Computed values

| Crystal | Symmetry | System | Functional | Distance from Al to O (the nearest O) [Å] | Stretching force constant between Al and O (the nearest O) [eV/Å²] | Distance from Al to O (the 2nd to 5th nearest O) [Å] | Stretching force constant between Al and O (the 2nd to 5th nearest O) [eV/Å²] | Distance from Al to O (the 6th nearest O) [Å] | Stretching force constant between Al and O (the 6th nearest O) [eV/Å²] |
|---|---|---|---|---|---|---|---|---|---|
| rutile SnO$_2$ | P4$_2$/mnm, no. 136 | Al dopant on a Sn site, uncharged, spin magnetic moment 1 μ$_B$ | HSE06 | 1.86 | 6.4 | 1.95 | 2.3 | 2.09 | -0.7 |